Calculated properties

Formula & Space group & Functional & Remark & Electron effective mass [m0] \\
\hline
Li₄CuNI₂ & Immm, no. 71 & DFT-PBEsol & - & 0.40 \\
ZnCd₃Te₄ & P3m1, no. 156 & PBEsol+U & - & 0.06 \\
Sn₃SSe₅ & R3, no. 146 & r2SCAN+rVV10 & - & 0.34 \\
Mg₃Hg₃Se₂S₄ & Cm, no. 8 & OFR2 & - & 0.14 \\
LiYTe2 & P-3m1 & SG4 & - & 0.40 \\
NaLiLaScTe₄ & P2/m, no. 10 & DFT-r2SCAN & doubtful & 0.56 \\
MgCdHg2Te4 & P-42m & DFT-PBEsol & doubtful: the gap is so narrow that the bands may be inverted & 0.03 \\
Pb4CdSe2Te3 & R3m & DFT (LDA) & doubtful & 0.15 \\
Cs₂CuAuI₆ & I4/mmm, no. 139 & DFT-r2SCAN & doubtful: two programs disagree under PBEsol & 0.45 \\
Sc₂GeMoO₈ & I4̄, no. 82 & DFT-PBEsol & - & 2.22 \\
Na₂LiS₃ & Cm, no. 8 & AK13 & doubtful & 2.23 \\
PtTeF₂ & P2₁/m, no. 11 & rVV10 & - & 0.44 \\
GaAl₄Sb₅ & I4̄m2, no. 119 & DFT-r2SCAN & - & 0.17 \\
Mg₂GeO₄ & Imma, no. 74 & DFT-PBEsol & - & 0.32 \\
BiNbO4 & Cmc21 & DFT-PBEsol & doubtful & 0.78 \\
HgMg₃Se₄ & P4̄3m, no. 215 & r2SCAN-L & - & 0.17 \\
BaCa3CdTe5 & Cm & DFT-r2SCAN & - & 0.81 \\
CsRbLi₂ZrSe₄ & P2, no. 3 & DFT-r2SCAN & doubtful & 1.30 \\
AgTlGeBr6 & P312 & DFT-PBEsol & doubtful: the gap is so narrow that the bands may be inverted & 0.90 \\
Cs3H2F & P-3m1 & DFT-PBEsol & - & 0.53 \\
CsNaPH & P3m1, no. 156 & DFT-HSE06 & - & 0.32 \\
SrLu₂S₂H₄ & I4/mmm, no. 139 & DFT-r2SCAN & - & 0.71 \\
K2ScSbTe2S2 & P2/m & r2SCAN+rVV10 & - & 0.40 \\
SrSbBiO₆ & P312, no. 149 & DFT-r2SCAN & - & 0.47 \\